DFT results

A 2D form of NbWSe4 (under an in-plane biaxial strain of +0.5%) was studied in r²SCAN, where its vacuum work function equals 5.50 eV.

MnFePtNi (space group #25) was studied in PBE (remark: doubtful), where its magnetic moment equals 0.00 μB per atom.